Calculated properties

According to r²SCAN+rVV10//rev-vdW-DF2, SiHN(C(CH3)(NCH3))(CH3)* → SiN(C(CH3)(NCH3))(CH3)* + H* on Si-terminated RhSi(011) (MnP-type, b < a < c) (remark: the same calculation in rev-vdW-DF2 missed its lab check) has an activation barrier from the adsorbed reactant of 0.41 eV.
According to r²SCAN+rVV10//rev-vdW-DF2, the MoF3/Mo(110) adsorption system (remark: the same calculation in rev-vdW-DF2 missed its lab check; some starts fell apart, so it may be short-lived) has an adsorption energy (negative if bound) of -4.24 eV and a formation energy (against Mo(s), HF(g) and H2(g)) of -3.10 eV.
According to PBEsol on rescaled r²SCAN geometries, H trapped at a vacancy in Re in P63/mmc (remark: not checked against measurements) has a log10 of the vacancies per host atom needed to trap half of the H (100 °C) of -5.3, a log10 of the vacancies per host atom needed to trap half of the H (400 °C) of -3.0 and a log10 of the vacancies per host atom needed to trap half of the H (800 °C) of -1.9.
According to B2GP-PLYP-D3(BJ)//ωB97X-D3(BJ), the gas-phase dissociation HfCpMe → HfMe + Cp (remark: not checked against measurements) has a bond dissociation energy at 0 K of 4.47 eV.
At the r²SCAN+rVV10 level, one N2 molecule in amorphous BN with sp² bonding (remark: not checked against measurements; the glass is a bond-switching model; for the intact gas, which may also react with the glass; may be too low, as a cell with no path isn't counted) shows a barrier to permeation (highest point of the easiest path through the glass, relative to the free gas, median over 3 cells) of 1.60 eV, a barrier to permeation with zero-point energy (highest point of the easiest path through the glass, relative to the free gas, median over 3 cells) of 1.66 eV, a barrier to diffusion (highest point of the easiest path through the glass, relative to the lowest site, median over 3 cells) of 1.56 eV and a barrier to diffusion with zero-point energy (highest point of the easiest path through the glass, relative to the lowest site, median over 3 cells) of 1.58 eV.
According to HSE06, the F-F pair (F_O–F_i) in alpha-quartz silicon(IV) oxide (charge -1, spin 1/2, about C1 symmetry, nucleus: F with 1 Si at 1.74 Å, part of the defect, 2.19 Å from the atom with the most spin) (remark: this charge is never the stable one; in a test radical the isotropic part was over 25% off the all-electron value) has a principal ¹⁹F hyperfine value (smallest in size) of 360 MHz, a principal ¹⁹F hyperfine value (middle in size) of 363 MHz, a principal ¹⁹F hyperfine value (largest in size) of 856 MHz and a core-polarization part of the isotropic ¹⁹F hyperfine coupling of -106 MHz.
According to optB88-vdW//rev-vdW-DF2, AlH2Cl adsorbed on the Al/Co-terminated CoAl(110) surface (remark: the same calculation in rev-vdW-DF2 missed its lab check on binding energies) has a harmonic free energy of adsorption at 10 Pa (200 °C) of -2.15 eV, a harmonic free energy of adsorption at 10 Pa (300 °C) of -1.92 eV and a harmonic free energy of adsorption at 10 Pa (400 °C) of -1.68 eV.
At the optB88-vdW//r²SCAN+rVV10 level, the reaction C5H13O3Si* + H* → C5H14O3Si at a full inhibitor layer of trimethoxy(propyl)silane (bound by Si(nPr)(OMe)3 + H* → SiC5H13O2* + CH4O; 1.6 per nm²) on amorphous Ta2O5 surface bearing 4.7 OH groups per nm² (1.27 nm² of surface per supercell) (remark: r2SCAN+rVV10 missed its lab check on layers' densities and losses; a higher saddle may lie on the way; one patch of a glass that a learned potential made; other bonds change too; the slab has a lower form) shows an activation barrier of 1.41 eV.
According to PBE0-D3(BJ), the gas-phase reaction GeHEt3 → GeHEt2 + Et has a bond dissociation enthalpy at 298 K of 304.7 kJ/mol and a reaction entropy at 298 K and 1 bar of 202 J/(mol K).
At the harmonic transition-state theory on RPBE//rev-vdW-DF2 level, SiH(CH3)2* dissociation to Si(CH3)2* + H* at the (110) surface of tungsten shows a log10 of the forward rate constant in s⁻¹ (200 °C) of 11.9, a log10 of the forward rate constant in s⁻¹ (300 °C) of 12.1, a log10 of the forward rate constant in s⁻¹ (400 °C) of 12.3 and a log10 of the backward rate constant in s⁻¹ (300 °C, per site at unit coverages) of 10.2.
At the r²SCAN level, interstitial O at the Σ5 (310)[001] symmetric tilt grain boundary in CsCl-type IrAl (one solute atom per 0.85 nm²) (remark: not checked against measurements) shows a Rice-Wang change in the work of separation per solute atom (negative if embrittling) (solute left where the cleavage finds it) of -0.07 eV, a change in the work of separation per area (solute left where the cleavage finds it) of -0.01 J/m² and a free-surface segregation energy from an interstitial site in bulk IrAl (negative if bound) (solute left where the cleavage finds it) of -3.29 eV.
At the r²SCAN level, a vanadium substitutional on C in 4H-carborundum (4H, C k site, +3 charge state, off-center V, resembling a vacancy–interstitial pair) shows an on-site force constant of V (softest direction) of 25.2 eV/Å², an on-site force constant of V (intermediate direction) of 31.2 eV/Å² and an on-site force constant of V (stiffest direction) of 31.4 eV/Å².
According to rev-vdW-DF2//r²SCAN+rVV10, octylphosphonic acid adsorbed on amorphous Al2O3 surface bearing 7.2 OH groups per nm² (2.22 nm² of surface per supercell) (remark: not checked against measurements; includes a surface proton's move; one patch of a glass that a learned potential made; the slab has a lower form) has a molecular adsorption energy (negative if bound) of -2.66 eV.
According to rev-vdW-DF2, the reaction Rh(EtCp)(cod)* + O* → Rh(cod)* + cyclo[C(CH2CH3)(O)CHCHCHCH]* on Rh(111) (cod: 1,5-cyclooctadiene) (remark: this method missed its lab check; the path may rise further; only an estimate, as no saddle converged) has an activation barrier from the separately adsorbed reactants of 0.67 eV.
At the RPBE level, cubic elemental silicon in Fd-3m, no. 227 (tensile axis ∥ [100], all other σij = 0) shows a true tensile stress (at 15% tensile strain) of 18.8 GPa, a true tensile stress (at 17.5% tensile strain) of 21.3 GPa, a true tensile stress (at 20% tensile strain) of 23.4 GPa, a true tensile stress (at 22.5% tensile strain) of 24.8 GPa, a true tensile stress (at 25% tensile strain) of 25.8 GPa and a true tensile stress (at 27.5% tensile strain) of 25.9 GPa.
According to LDA, Be-Ti co-doped wurtzite GaN with 4.17% Be and 4.17% Ti on the cation sites (zero pressure, one Ga44Be2Ti2N48 SQS) (remark: not checked against measurements) has a static permittivity perpendicular to c (at fixed strain) of 10.14 and a static permittivity along c (at fixed strain) of 11.36.
According to PBE0-D3(BJ)/SMD//B3LYP-D4, the aqueous reaction H3PO4 + [Si(OH)3(OB(OH)3)]⁻ → Si(OH)3(OP(O)(OH)2) + [B(OH)4]⁻ (undissociated species, c = 1 mol/L, pure H2O as implicit solvent only) (remark: checked against only a few measurements) has a Gibbs energy of reaction at 25 °C of 17.7 kJ/mol.
At the transition-state theory on PBEsol with r²SCAN+rVV10's prefactor level, an individual molybdenum adatom on a two-monolayer pseudomorphic platinum film on Ru(0001) (remark: not checked against measurements; the adatom is metastable, as it's lower once it enters or rearranges the surface; functionals disagree on its spin; the added element's arrangement is assumed) shows a rate per path of hopping in the easiest direction (25 °C) of 4.1e+09 s⁻¹, a rate per path of hopping in the easiest direction (100 °C) of 1.5e+10 s⁻¹ and a rate per path of hopping in the easiest direction (250 °C) of 6.4e+10 s⁻¹.
According to r²SCAN, an In atom (with a share of the trapped electrons; neighbours O at 2.10, 2.16 and 2.35 Å; nearest metal Zn at 2.76 Å; 2.58 Å from the defect) at interstitial H (charge -1; as a hydroxyl; nearest metals Ga at 2.4 Å, Zn at 2.5 Å, Zn at 2.5 Å, In at 2.6 Å and Ga at 2.8 Å) in amorphous In-Ga-Zn oxide (In:Ga:Zn = 1:2:1) (remark: such values missed their lab check, which had only other elements; a learned potential made the glass; metals trap two of the electrons, and in HSE06 such forms are almost never as stable as charge +1) has a quadrupole coupling C_Q of ¹¹⁵In of 408 MHz and a field-gradient asymmetry η of 0.79.
At the optB88-vdW//rev-vdW-DF2 level, C2H2* → 2 CH* on Si-terminated Mo5Si3(110) (remark: not checked against measurements) shows a reaction energy (each species adsorbed separately) of 0.14 eV.
At the r²SCAN + transition-state theory level, O-vacancy defect in a-In-Ga-Zn-O of metal composition In:Ga:Zn = 4:1:1 (atomic) (simulation cell of 174 atoms, sample ID 7) (remark: a learned potential made the glass; not checked against measurements) shows a log10 of the defect's diffusivity in cm²/s (charge +2, at 100 °C) of -21.4, a log10 of the defect's diffusivity in cm²/s (charge +2, at 200 °C) of -17.3, a log10 of the defect's diffusivity in cm²/s (charge +2, at 300 °C) of -14.7 and a log10 of the defect's diffusivity in cm²/s (charge +2, at 400 °C) of -12.9.
According to a collision-limit estimate on CCSD(T)//PBE0-D3(BJ), the gas-phase reaction BiMe2Ph → BiMe2 + Ph (remark: not checked against measurements) has a log10 of an upper bound on the high-pressure rate constant in s⁻¹ (200 °C) of -9.7, a log10 of an upper bound on the high-pressure rate constant in s⁻¹ (300 °C) of -4.7 and a log10 of an upper bound on the high-pressure rate constant in s⁻¹ (400 °C) of -1.2.
At the CCSD(T)//ωB97X-D3(BJ) level, gaseous CFClBrI (name: bromochlorofluoroiodomethane) (remark: not checked against measurements) shows a vertical electron affinity of 0.56 eV, an adiabatic electron affinity of 1.60 eV and an anion vertical detachment energy of 2.54 eV.
According to DD-r²SCAN, a Tc substitutional on Si (Tc_Si) in zinc-blende SiGe (ordered alloy, total magnetic moment 2 μB for q = +1 and 1 μB for q = 0) has a transition level above valence band (+1/0) of 0.07 eV and a transition level below conduction band (+1/0) of 1.03 eV.
At the harmonic transition-state theory on r²SCAN+rVV10//rev-vdW-DF2 level, the reaction Co(iPr-amd)2* → Co(CH3CH(CH3)NC(CH2)NCH(CH3)CH3)(iPr-amd)* + H* on Si-terminated CoSi2(111) (iPr-amd: N,N'-diisopropylacetamidinate) (remark: the same calculation in rev-vdW-DF2 missed its lab check on barriers; may be bound too weakly, as this method favours another spin) shows a log10 of the forward rate constant in s⁻¹ (200 °C) of 4.9, a log10 of the forward rate constant in s⁻¹ (300 °C) of 6.2, a log10 of the forward rate constant in s⁻¹ (400 °C) of 7.2, a log10 of the backward rate constant in s⁻¹ (300 °C, per site at unit coverages) of -2.7 and a log10 of the reaction probability per collision from the gas (300 °C) of 0.0.
According to r²SCAN ΔSCF on r²SCAN+rVV10 geometries, a Cl atom (bonded to Zr) of intact adsorbed ZrCl4 on clean Ir(111) (surface coverage 0.98 nm⁻²) (remark: its lab check passed, but had no case like this) has a core-level Cl 2p3/2 binding energy (from the Fermi level, calibrated to one measured line) of 198.00 eV.
At the HSE06 on r²SCAN+rVV10 geometries level, wurtzite AlN with Ti on 4.17% of the cation sites and C on 4.17% of the anion sites (stress-free, one quasi-random Al46Ti2C2N46 cell, uniform polarization reversal through the layered hexagonal structure) shows a calculated band gap (at the transition state) of 3.34 eV.
At the rev-vdW-DF2 level, an ordered monolayer of the sulfonic acid C6H6O3S (R-SO3H → RSO3* + H*, R = phenyl, H* on a surface anion) on bare anatase TiO2(101) slab (remark: this kind of calculation missed its lab check) shows a packing density with the lowest energy per molecule (out of 2.58, 3.45 and 5.17) of 2.58 molecules/nm².
At the transition-state theory on r²SCAN+rVV10 level, the reaction N-H* + SiMe2(nOct)(NMe2) → N-SiMe2(nOct)* + HNMe2 (SiMe2(nOct)(NMe2) = (dimethylamino)dimethyl(octyl)silane) on amorphous Si3N4 with 4.3 NH2 and 4.3 NH per 100 Å² of surface (2.33 nm² surface unit cell, gas-phase pressure of 10 Pa) (remark: this method missed its lab check on sticking probabilities; its edge-sharing tetrahedra may be unusually reactive; one patch of a glass that a learned potential made; the slab has a lower form) shows a Arrhenius activation energy of the reaction from the adsorbed state (250 °C) of 1.51 eV, a log10 of the prefactor of the reaction from the adsorbed state in s⁻¹ (250 °C) of 11.2, a log10 of the rate constant of the reaction from the adsorbed state in s⁻¹ (250 °C) of -3.3, a log10 of the reverse rate constant in s⁻¹ (250 °C) of -5.3 and a log10 of the reaction probability per collision (250 °C) of -14.0.
At the r²SCAN level, interstitial H in amorphous InGaZnO4 (charge -1, as a hydroxyl whose O is bonded to Zn at 1.96 Å, Ga at 2.08 Å, Zn at 2.31 Å, with the next O 2.5 Å from H) (remark: a learned potential made the glass; this method's wavenumbers just missed their lab check) shows a harmonic O-H stretch wavenumber of 3682 cm-1, a O-H bond length of 0.970 Å and a Bader charge of H of 0.57 e.
At the LAK on r²SCAN geometries level, a Ga atom (bonded to 4 O; to 5 O without the defect; 3.57 Å from the defect) at an O vacancy (charge +2; the missing O was bonded to 1 In and 2 Ga; nearest metals Ga at 1.7 Å, Ga at 2.1 Å, In at 2.8 Å, Zn at 3.0 Å and Ga at 3.4 Å) in In-Ga-Zn oxide (amorphous, 1:4:1 metal atomic ratio) (remark: such values missed their lab check; a learned potential made the glass) shows a quadrupole coupling C_Q of ⁷¹Ga of 21.6 MHz.
According to RPBE//rev-vdW-DF2, NH* → H* + N* on Al-terminated RuAl(100) (remark: not checked against measurements) has a reaction energy (each species adsorbed separately) of 0.20 eV.